Computed values

Within optB86b-vdW, InAgCu2Sn8 (I4/mmm) is found to have a density of states within about 0.4 eV of the Fermi energy of 0.435 states/eV per atom.

Within DFT (LDA), SrCu2O3 (Cmmm) (at 15 GPa) is found to have a density of states within about 0.4 eV of the Fermi energy of 0.286 states/eV per atom.

Within DFT (LDA), Fe3RuSi4 (Im-3m) (remark: doubtful: the average over energy may be far from the value at the Fermi level itself, and can even change the other way) is found to have a density of states within about 0.4 eV of the Fermi energy of 0.364 states/eV per atom.

Within rVV10, CaAu3Ga2 (Cmmm) is found to have a density of states within about 0.4 eV of the Fermi energy of 0.362 states/eV per atom.

Ga2Al4N5P (P3m1) was studied in mBEEF, where its density of states within about 0.4 eV of the Fermi energy equals 0.036 states/eV per atom.

Within DFT-HSE06, Al5InAs6 (P-31m) is found to have a density of states within about 0.4 eV of the Fermi energy of 0.246 states/eV per atom, a highest zone-center phonon frequency of the computed cell of 367.3 cm-1 and an excess enthalpy over a mechanical mixture of P63/mmc AlAs and P63/mmc InAs of 34.89 meV per atom.

Within HSEsol, LuWO4 (P2/c) (remark: doubtful: the run may have ended in a false, metastable or unconverged electronic or spin state) is found to have a density of states within about 0.4 eV of the Fermi energy of 0.218 states/eV per atom.

Within DFT-HSE06, TiIr4 (I4/m) is found to have a density of states within about 0.4 eV of the Fermi energy of 0.456 states/eV per atom.

Within vdW-DF2, TaNb2W3 (P4/mmm) is found to have a density of states within about 0.4 eV of the Fermi energy of 0.730 states/eV per atom.

Within DFT-PBEsol, Ag2Cu3 (C2/m) is found to have a density of states within about 0.4 eV of the Fermi energy of 0.288 states/eV per atom and a highest zone-center phonon frequency of the computed cell of 247.2 cm-1.

MnRh2Sn (I4/mmm) was studied in PBEsol+SOC, where its density of states within about 0.4 eV of the Fermi energy equals 0.350 states/eV per atom, its maximum local spin moment equals 3.731 μB and its highest atom-resolved orbital moment mL in absolute value equals 0.027 μB.

CuAuSb4 (Fdd2) was studied in MS-B86bl, where its density of states within about 0.4 eV of the Fermi energy equals 0.419 states/eV per atom and its excess enthalpy over a mechanical mixture of Pnnm CuSb2 and Pnnm AuSb2 equals -1.235 meV per atom.

TaWV2S8 (Pmm2) (+2.4% biaxial strain in the (010) plane, other dimensions held) was studied in r2SCAN+D3(BJ), where its density of states within about 0.4 eV of the Fermi energy equals 0.279 states/eV per atom, its spin polarization near EF equals -29.16 %, its maximum local spin moment equals 1.340 μB, its elastic strain energy equals 15.93 meV per atom and its average in-plane stress (tensile positive) equals 5.619 GPa.

Within r2SCAN+SOC, Mg4ZnCd3Ga4 (P-43m) is found to have a density of states within about 0.4 eV of the Fermi energy of 0.335 states/eV per atom.

Within optB88-vdW, Ca2Y4Pt5Au (I4/mmm) is found to have a density of states within about 0.4 eV of the Fermi energy of 0.527 states/eV per atom.

In5N2PAs2 (Imm2) was studied in DFT-r2SCAN, where its density of states within about 0.4 eV of the Fermi energy equals 0.035 states/eV per atom.

Within DFT (LDA), TiBrCl2 (P1) is found to have a density of states within about 0.4 eV of the Fermi energy of 0.608 states/eV per atom, a spin polarization near EF of 55.08 % and a maximum local spin moment of 0.832 μB.

Au4Mg3In5 (P-43m) was studied in HISS, where its density of states within about 0.4 eV of the Fermi energy equals 0.320 states/eV per atom.

Within DFT-PBEsol, NbWRu6Si4 (I4/mmm) (-0.5% [001] uniaxial strain) is found to have a density of states within about 0.4 eV of the Fermi energy of 0.491 states/eV per atom, an elastic strain energy of 0.259 meV per atom and an axial stress under uniaxial loading (tensile positive) of -1.662 GPa.

Within DFT-PBEsol, Cu2HgSnSeSTe2 (P1) is found to have a density of states within about 0.4 eV of the Fermi energy of 0.148 states/eV per atom, a VRH shear modulus G of 20.74 GPa, an E_Hill of 55.65 GPa, a highest zone-center phonon frequency of the computed cell of 293.6 cm-1, an excess enthalpy over a mechanical mixture of C2 Cu2HgSnSe2Te2 and C2 Cu2HgSnS2Te2 of 0.349 meV per atom and a Poisson's ratio (Hill) of 0.342.

SrMgPdSn2 (F222) was studied in DFT-r2SCAN, where its density of states within about 0.4 eV of the Fermi energy equals 0.416 states/eV per atom and its highest zone-center phonon frequency of the computed cell equals 266.1 cm-1.

Within DFT-r2SCAN, LaLuAg2Cu2Zn6 (Imm2) is found to have a density of states within about 0.4 eV of the Fermi energy of 0.446 states/eV per atom, a highest zone-center phonon frequency of the computed cell of 234.1 cm-1 and an excess enthalpy over a mechanical mixture of P-6m2 LaAgCuZn3 and P-6m2 LuAgCuZn3 of 8.382 meV per atom.

Within vdW-DF-cx, Sr2CaIn3Bi6 (C2/m) is found to have a density of states within about 0.4 eV of the Fermi energy of 0.449 states/eV per atom and an excess enthalpy over a mechanical mixture of P4/mmm SrInBi2 and P4/mmm CaInBi2 of 0.504 meV per atom.

Within HISS, Nb2Ni4Al3Ge3 (I4/mmm) is found to have a density of states within about 0.4 eV of the Fermi energy of 0.186 states/eV per atom.